Calculations on the reaction N2H4* → 2 NH2* on Ru(0001) precovered with 0.6 cymene per nm² (1.59 nm² cell, cymene: p-cymene) with r2SCAN+rVV10//rev-vdW-DF2 (remark: the same calculation in rev-vdW-DF2 missed its lab check on clean surfaces' barriers) yield an activation energy from the adsorbed reactant of 0.40 eV and a reverse activation barrier from the separately adsorbed products of 2.29 eV.